Crystal & Method & Remark & Harmonic Gibbs free energy of adsorption at 10 Pa and 200 °C [eV] & Harmonic Gibbs free energy of adsorption at 10 Pa and 300 °C [eV] & Harmonic Gibbs free energy of adsorption at 10 Pa and 400 °C [eV] \\
\hline
CH$_{2}$CO(ads) on Ir(211) & r2SCAN+rVV10//rev-vdW-DF2 & the same calculation in rev-vdW-DF2 missed its lab check on binding energies & -1.18 & -0.93 & -0.68 \\
MoOF$_{3}$(ads) on Mo(321) & r2SCAN+rVV10//rev-vdW-DF2 & the same calculation in rev-vdW-DF2 missed its lab check on binding energies & -4.29 & -3.97 & -3.66 \\